First-principles data

harmonic transition-state theory on optB88-vdW//rev-vdW-DF2 run on the reaction Ru(tmm)(CO)3* → Ru(tmm)(CO)2* + CO* on Ru(10-15) precovered with 8.9 O per nm², 1.69 nm² cell, tmm: trimethylenemethane (remark: the same calculation in rev-vdW-DF2 missed its lab check on clean surfaces' barriers; the layer has a lower arrangement that the search missed; the barrier may be far too high, as the path may not begin at the reactant's lowest pose; the layer rearranges into a higher form than its reference, and a lower one may exist; the search may have missed a lower arrangement of the layer; may be too fast, as any rise to the separated fragments isn't counted) finished: log10 of the reaction probability per collision from the gas (300 °C, if the layer doesn't block it) = 0.0
harmonic transition-state theory on rev-vdW-DF2 run on MoI4* → MoI3* + I* on Mo(110) precovered with 10.7 NH/nm², slab cell with a surface area of 1.12 nm² (remark: this method missed its lab check on clean surfaces' barriers; the barrier may be far too high, as the path may not begin at the reactant's lowest pose; the layer rearranges into a higher form than its reference, and a lower one may exist; may be too fast, as any rise to the separated fragments isn't counted) finished: log10 of the reaction probability per collision from the gas (300 °C, if the layer doesn't block it) = 0.0
harmonic transition-state theory on r2SCAN+rVV10//rev-vdW-DF2 run on reaction Ir(cod)(Cp)* → Ir(Cp)* + cod* on Ir(211) precovered with 1.6 (Cp) per nm², 1.82 nm² cell, cod: 1,5-cyclooctadiene (remark: the same calculation in rev-vdW-DF2 missed its lab check on clean surfaces' barriers; the barrier may be far too high, as the path may not begin at the reactant's lowest pose; the path may rise further; any barrier to entering the layer is left out; only an estimate, as no saddle converged; may be too fast, as any rise to the separated fragments isn't counted) finished: log10 of the reaction probability per collision from the gas (300 °C, if the layer doesn't block it) = 0.0
harmonic transition-state theory on rev-vdW-DF2 run on dissociation of adsorbed RhCl(CO)2 into adsorbed Rh(CO)2 and Cl on H-precovered Rh(211) (11.2 H atoms per nm²), slab cell with a surface area of 1.07 nm² (remark: this method missed its lab check on clean surfaces' barriers; the barrier may be too high, as the path starts above the reactants' lowest state; any barrier to entering the layer is left out; may be too fast, as any rise to the separated fragments isn't counted) finished: log10 of the reaction probability per collision from the gas (300 °C, if the layer doesn't block it) = 0.0